Simulation summary

formula & system & functional & remark & valence band maximum below the vacuum level [eV] \\
\hline
In2TeSe & sheet & PW91 & doubtful & 5.41 \\
CoCl2 & two-dimensional (2D) nanosheet & WC & - & 6.24 \\